DFT results

We ran r²SCAN on intermetallic GdIrZn4 [F-43m] and found that its shortest Zn–Zn distance is 2.52 Å, its shortest Gd–Zn distance is 2.98 Å and its shortest Ir–Zn distance is 2.98 Å.
When LiFrAt2 [P4/nmm] is calculated with r2SCAN+rVV10, the shortest Li–At distance is 2.79 Å and the shortest Fr–At distance is 3.94 Å.
We ran r²SCAN on Ca4Mg4O17P4F3 [C2] and found that its shortest P–O distance is 1.54 Å, its shortest Mg–F distance is 1.88 Å, its shortest Mg–O distance is 1.92 Å, its shortest Ca–F distance is 2.22 Å and its shortest Ca–O distance is 2.23 Å.
When Gd6Co2Ga [Immm] is calculated with r²SCAN, the shortest Co–Co distance is 2.19 Å, the shortest Gd–Co distance is 2.79 Å and the shortest Gd–Ga distance is 3.05 Å.
We ran r²SCAN on the lanthanum iridium antimonide LaIrSb [Pnma] and found that its shortest Ir–Sb distance is 2.73 Å and its shortest La–Ir distance is 3.10 Å.
When the barium lanthanum tantalum oxide Ba3LaTa2O9 [P-3m1] is calculated with r²SCAN, the shortest Ta–O distance is 1.95 Å, the shortest La–O distance is 2.36 Å and the shortest Ba–O distance is 2.92 Å.
When Cr4Si4O13 [P-1] is calculated with r2SCAN+U, the shortest Si–O distance is 1.59 Å and the shortest Cr–O distance is 1.96 Å.
We ran r²SCAN on VCu2 [P6/mmm] and found that its shortest Cu–Cu distance is 2.40 Å and its shortest V–V distance is 2.43 Å.